Task: estimate the HSE06 hybrid DFT result for CaMgGe4O10 (Pmc2_1, no. 26) (remark: doubtful: it includes the strain energy of another functional's geometry).
Answer: mixing energy relative to CaGe2O5 and MgGe2O5 in the Pbam structure 8.104 meV atom⁻¹

Task: estimate the r2SCAN meta-GGA result for Ca3MgGe8O20 (Pm, no. 6).
Answer: mixing energy relative to CaGe2O5 and MgGe2O5 in the Pbam structure 4.699 meV atom⁻¹